First-principles data

compound, space group, system, functional, "net atomic charge of Ir from Bader analysis, lowest-energy state [e]", magnetic moment of Ir in the lowest-energy state [μB], relaxation volume Ω_rel of the lowest-energy state [Å³], shortest Ir-Si distance in the lowest-energy state [Å]
NiSi2, Fm-3m, "vacancy-mediated migration of Ir, on the Ni sublattice, in a pair with one Ni vacancy", r2SCAN, -2.37, 0, 0.1, 2.42